Within r2SCAN with spin-orbit coupling, ΔSCF scaled to measurement, CaLu$_{2}$O$_{4}$ (calcium lutetium oxide) (Fd$\bar{3}$m, no. 227) (ion: Sb3+) is found to have a Sb³⁺ A-band absorption energy of 3.6 eV and an emission energy E$_{em}$ of trivalent antimony of 1.38 eV. Within r2SCAN+rVV10, BaTh3Ir2 (P6/mmm) is found to have a theoretical density of 10.79 g/cm3, a cohesive energy (E$_{coh}$) of 6.72 eV per atom and a DOS at E$_{F}$ of 0.862 per eV per atom. SrPdF4 (I4/mcm) was studied in r²SCAN, where its theoretical density equals 4.95 g/cm3, its energy above the convex hull of competing phases equals -7 meV/atom and its cohesive energy (E$_{coh}$) equals 4.41 eV per atom. Experimentally, it has a density of 5 g/cm³ (KBrF4 type, X-ray). Within VASP (PBEsol with hybrid band edges), magnesium-doped CuGaS$_{2}$ with a dopant concentration of 10^19 cm⁻³, grown at 850 °C with anion and copper shares of 1 and 1 respectively is found to have a log₁₀ of the free-hole density n$_{h}$ in cm⁻³ of 17.53, a log10 of the compensating charge concentration in cm⁻³ of 19.36 and a dopant supersaturation of -0.308 eV. A (0001)-oriented surface of TlCoS$_{2}$ (thallium cobalt sulfide) (R$\bar{3}$m, no. 166) (NM calculation) was studied in r2SCAN+rVV10, where its surface energy per unit area equals 0.3 J m-2. A (0001)-oriented surface of PbZrMo$_{2}$S$_{6}$ (lead zirconium molybdenum sulfide) (P6$_{3}$/m, no. 176) (alternative slab cut) was studied in r²SCAN (remark: may be polar), where its surface energy per unit area equals 0.4 J m-2. YIrGe2 (Immm) was studied in r²SCAN, where its theoretical density equals 9.34 g/cm3, its energy above the convex hull of competing phases equals -29 meV/atom, its cohesive energy (E$_{coh}$) equals 5.62 eV per atom and its DOS at E$_{F}$ equals 0.28 per eV per atom. LaRhSi3 (I4mm) was studied in r²SCAN, where its theoretical density equals 6.01 g/cm3, its energy above the convex hull of competing phases equals -58 meV/atom, its cohesive energy (E$_{coh}$) equals 5.54 eV per atom and its DOS at E$_{F}$ equals 0.36 per eV per atom. SiC: 4H-SiC with 1 C and 2 N added, structure f96e6e was studied in our DFT code (PBEsol), where its E − E$_{initial}$ equals -2.35 eV. Within r²SCAN, TbSc$_{2}$Ni$_{3}$Sb$_{3}$ (terbium scandium nickel antimonide) (Imm2, no. 44) is found to have an atomic volume of 20 Å³ per atom. SiH(NMe2)3, 180 °C was studied in PySCF (B3LYP, small basis), where its saddle-point energy on oxide equals 0.56 eV, its reaction energy (oxide surface) equals -0.73 eV, its log10 of the precursor exposure needed to coat the hole, in Pa·s equals 9.33 and its common logarithm of the covered fraction of the less reactive surface equals -8.66. antifluorite Na2S (Fm-3m) was studied in r²SCAN, where its hole polaron level depth (ε$_{pol}$ − E$_{VBM}$) equals 1.41 eV and its energy gain upon hole self-trapping equals 0.33 eV.